DFT results

* defect chalcopyrite HgGa2Se4 in I-4: r²SCAN+rVV10 density 6.10 g/cm³, energy above competing phases -28 meV/atom, cohesive energy 3.11 eV/atom; vs measured: density 6.18 g/cm³ (defect chalcopyrite)
* Al$_{3}$Cs$_{4}$Cl$_{13}$ in R3: r²SCAN+rVV10 net magnetic moment 0.00 μB/atom
* LiRbO in Pnma: r²SCAN+rVV10 net magnetic moment 0.00 μB/atom
* InRbCs$_{2}$Cl$_{6}$ in Fm$\bar{3}$m: HSE06 calculated least direct gap 5.29 eV
* MgCsH$_{3}$ in R$\bar{3}$m: r2SCAN formation energy -0.34 eV/atom
* BiZn$_{2}$CaSb in P3m1: HSE06+D3 formation energy -0.46 eV/atom
* Ni$_{4}$Li$_{3}$O$_{8}$ in C2/m: HSE06 band gap by HSE06 1.80 eV
* CuMnLi$_{2}$P$_{2}$ in I$\bar{4}$2d: r2SCAN energy above competing phases 83 meV/atom, states at Fermi level 0.24 per eV per atom
* ZrHfN$_{3}$ in C2/m: r2SCAN volume 11.8 Å³/atom
* BeSO$_{4}$·4H$_{2}$O in I$\bar{4}$c2: r²SCAN+rVV10 net magnetic moment 0.00 μB/atom
* Co$_{2}$K$_{2}$O$_{5}$ in C2/m: r²SCAN+rVV10 net magnetic moment 0.00 μB/atom
* In$_{2}$NiY in Cmcm: PBE formation energy -0.46 eV/atom